Simulation summary

Formula & Space group & Method & Remark & Result \\
\hline
Rb2NaTiOF5 & I4mm & r2SCAN+D3(BJ) & - & hole mass (harmonic mean over directions) 3.854 m_e; highest zone-centre vibration of the computed cell 882.8 cm⁻¹ \\
tetragonal HfZr2SiO8 & P-42m & PBEsol & doubtful: two programs disagree under PBEsol & hole mass (harmonic mean over directions) 3.081 m_e \\
cubic ordered NaBr0.75I0.25 & Pm-3m & SG4 & - & hole mass (harmonic mean over directions) 0.905 m_e; shear modulus (Hill average) 10.53 GPa; Young's modulus (Hill average) 26.48 GPa; elastic constant C11 39.07 GPa; elastic constant C12 7.80 GPa; elastic constant C44 8.04 GPa \\
hexagonal Mg4Nb2O9 & P63/m & PBEsol & doubtful & hole mass (harmonic mean over directions) 1.951 m_e \\